Computed values

We ran transition-state theory on rev-vdW-DF2//r²SCAN+rVV10 on the reaction aniline → C6H6N* + H* (by C-H scission) on bare copper(100) (at a gas pressure of 10 Pa, in a 1.01 nm² simulation cell) (remark: this method missed its lab check on sticking probabilities; assumes that the H is carried off; with estimated vibrations) and found that its log10 of the net rate per site in s⁻¹ at 150 °C, ignoring competing reactions is -4.1, its log10 of the net rate per site in s⁻¹ at 250 °C, ignoring competing reactions is -3.4, its log10 of the net rate per site in s⁻¹ at 350 °C, ignoring competing reactions is -3.0 and its log10 of the net rate per site in s⁻¹ at 450 °C, ignoring competing reactions is -2.6.